Calculated properties

CuCl2 (Pnnm, no. 58)
functional: r²SCAN
net magnetic moment μ: 0.00 μ_B/atom

Cs6TlGaSb4(001) (P2_1/m, no. 11)
functional: r²SCAN
surface energy: 0.14 J/m²